Calculated properties

Q: What does GAM give for a neutral Ga-on-Zn antisite (Ga_Zn) in BaGaZn (space group Pnma) (calculated in a cell of 24 atoms)?
A: The DOS near EF (about ±0.4 eV) is 0.632 states/eV per atom.

Q: What does r2SCAN give for the (100) surface of PdSn4 (space group P4/nbm) (12.9 Å film)?
A: The computed VBM–CBM gap is 0.0 eV.

Task: estimate the r²SCAN+D3(BJ)-ATM result for Bi substituting for Te in Fr2ZnTe2 (space group C2/c) (1 in 12).
Answer: computed largest energy gap near the Fermi level 1.210 eV and computed ε(lowest unoccupied) − ε(highest occupied) 0.621 eV

Q: What does SG4 give for Au4Ga3La (space group P4/mmm)?
A: The DOS near EF (about ±0.4 eV) is 0.437 states/eV per atom.

Task: estimate the r²SCAN+rVV10+SOC result for the (001) surface of Pd6Al5 (space group Immm) (12.9 Å film).
Answer: DOS near EF (about ±0.2 eV) 0.370 states/eV per atom

Task: estimate the rVV10 result for Sn substituting for Ga (site 4 of 8) in Ga8Te3Se3S2 (space group Cm) (1 in 16).
Answer: computed ε(lowest unoccupied) − ε(highest occupied) 0.000 eV

Q: What does HSE06 give for a HfS3SeSn(110) slab (space group Imm2) (10.4 Å thick layer)?
A: The surface formation energy is 0.3 J/m^2.

Q: What does PBEsol give for a neutral Ba vacancy in Ba2OsH6 (space group Fm-3m) (36-atom cell, from the pure elements)?
A: The formation energy is 5.5 eV.